Calculated properties

HSE06 ΔSCF on r2SCAN+rVV10 geometries gives a surface In atom (bonded to 3 P, and to Cl of the adsorbate; 0.2 Å below the adsorbate-free surface's top heavy atom) beside reacted SiH2Cl2 (split into ClH2Si (on P) and Cl (on In)) on InP(110) (clean surface) (coverage 0.68 per nm²) (remark: its lab check passed, but had no case like this; other products may be lower) an In 3d5/2 relative binding energy (substrate line set to zero) of 0.09 eV.

HSE06 ΔSCF on r2SCAN+rVV10 geometries gives a surface In atom (bonded to 5 O, and to F of the adsorbate; 0.9 Å below the adsorbate-free surface's top heavy atom; one of 2 alike) beside reacted SiF4 (split into F3Si (on O) and F (on In)) on bare (111) slab of bixbyite-phase In2O3 (coverage 0.56 per nm²) (remark: its lab check passed, but had no case like this; other products may be lower) an In 3d5/2 relative binding energy (substrate line set to zero) of 0.31 eV.